DFT results

Q: What does PBEsol give for the band of the Si-O stretch of OH bonded to Hf and Si (one mode per cell) at the reacting site before the step O-HfCl3* + MeOH → O-HfCl2(OMe)* + HCl (earlier: HfCl4 binds at O-H and loses Cl as HCl) on OH-terminated α-cristobalite SiO<sub>2</sub>(101) with 4.9 single Si-OH groups per nm² (1.6 nm² supercell) (remark: not checked against measurements; less sure, as it couples to atoms that were held; rough, from few k-points)?
A: The absolute IR intensity A per cell (E ∥ surface, both directions summed) is 280 km/mol.